formula & space group & system & theory & remark & result \\
\hline
Ba$_4$AgTa$_3$O$_{12}$ & R$\bar{3}$, rhombohedral & - & r2SCAN & - & bulk elastic modulus 131 GPa \\
Zr$_3$WRe$_5$ & Cmcm, orthorhombic & (010) slab & r2SCAN & - & E$_{surf}$ 2.84 J m-2 \\
Si$_6$C$_6$H$_7$ & Cm, monoclinic & - & r2SCAN & - & electronic dielectric permittivity ε$_{el}$ (r2SCAN meta-GGA) 3.93 \\
ScHf$_2$Ti$_6$N$_{11}$ & Cm, monoclinic & He interstitial defect ($\mathrm{He_{i}}$) & r2SCAN & - & interstitial helium binding energy -0.83 eV; volume occupied by a single inserted He atom 1.9 Å³; M$_{tot}$(host cell + one He atom) − M$_{tot}$(host cell) 0.00 μB \\
L10 NiPt & - & - & OFR2 & - & crystallographic density D$_x$ 16.32 g cm⁻³; total DOS at the Fermi energy 1.17 per eV per atom \\
Au$_2$Ti$_5$N$_4$ & R$\bar{3}$m, rhombohedral & - & r2SCAN & - & volume 11.7 Å³/atom \\
(COS)(CO2)5 & Pc & - & r2SCAN+rVV10 & - & enthalpy of formation -1.23 eV per atom \\
ScGa3Al2 & P-3m1 & - & r2SCAN & - & bulk elastic modulus 84 GPa \\
TmAu3 & I4/mmm & - & r2SCAN & 4f levels left out & calculated energy gap 0.00 eV \\
KLiSn$_2$O$_2$F$_6$ & Pnma, orthorhombic & - & HSE06 & - & calculated band gap including spin-orbit coupling 4.86 eV; formation energy with respect to competing phases 98 meV per atom \\
Ca$_3$BiI$_3$ & Pm$\bar{3}$m, cubic & - & r2SCAN+rVV10 & - & crystallographic density D$_x$ 4.57 g cm⁻³; formation energy with respect to competing phases 10 meV per atom; cohesion energy 3.52 eV per atom \\
Li$_3$Ir$_3$In$_2$ & P$\bar{4}$m2, tetragonal & (102) slab & r2SCAN+rVV10 & - & E$_{surf}$ 1.48 J m-2 \\
La6Y13Pt45 & R3m & - & r2SCAN & - & calculated energy gap 0.00 eV \\
Na$_2$AgAs & Cmme, orthorhombic & - & r2SCAN+rVV10 & - & enthalpy of formation -0.36 eV per atom \\
HgCdTeSe & I2$_1$2$_1$2$_1$, orthorhombic & start: r²SCAN & GW (G0W0 from r2SCAN) & - & calculated energy gap 0.55 eV \\
TbNiZn & Pnma, orthorhombic & - & r2SCAN & - & crystallographic density D$_x$ 8.96 g cm⁻³; formation energy with respect to competing phases -4 meV per atom; total DOS at the Fermi energy 0.59 per eV per atom \\
Zn2Al & I4/mmm & - & r2SCAN & - & crystallographic density D$_x$ 5.81 g cm⁻³; formation energy with respect to competing phases 37 meV per atom; cohesion energy 2.14 eV per atom; total DOS at the Fermi energy 0.28 per eV per atom \\
HgBe$_4$Te$_5$ & C2, monoclinic & - & r2SCAN & - & magnetization M 0.00 μB/atom \\
SrIr$_4$Al$_2$Si$_2$ & I4/mmm, tetragonal & (001) slab & RPA, on RPBE's structures & - & E$_{ads}$^RPA(CO) -0.53 eV \\
Ac$_2$NPo & P4/nmm, tetragonal & - & r2SCAN & - & volume 30.7 Å³/atom \\
V$_5$S$_9$ & P$\bar{3}$m1, trigonal & - & r2SCAN & - & magnetization M 0.50 μB/atom \\
CsLaTe2 & Pmmn & - & r2SCAN+rVV10 & - & crystallographic density D$_x$ 5.13 g cm⁻³; formation energy with respect to competing phases 63 meV per atom; cohesion energy 4.20 eV per atom \\
Zn$_3$BeO$_4$ & Cm, monoclinic & - & HSE06 & - & calculated energy gap 3.23 eV \\
Y$_2$RhSe & R$\bar{3}$m, rhombohedral & - & r2SCAN & - & calculated energy gap 0.00 eV \\